[rev-vdW-DF2] splitting of surface-bound CH3CH2I into surface-bound CH2CH2I and H on the iridium (111) surface already carrying 1.9 cyclopentadienyl ligands per square nanometer, 1.61 nm² cell (remark: this method missed its lab check on clean surfaces' barriers; the layer has a lower arrangement that the search missed; any barrier to entering the layer is left out; further bonds break past the saddle): E_TS − E(gas-phase reactant) = -0.66 eV